DFT results

Compound, Space group, Case, Functional, Remark, Result
monoclinic C₃H₃IN₂O₃, #11, at 4.5 GPa, r²SCAN+D3(BJ), without LO-TO splitting, highest zone-center phonon frequency 3240 cm⁻¹
rhombohedral diarsenic tritelluride, -, +0.8% uniaxial strain along [0001], rev-vdW-DF2, -, "energy relative to the unstrained cell 0.157 meV/atom; uniaxial stress, positive in tension 0.241 GPa"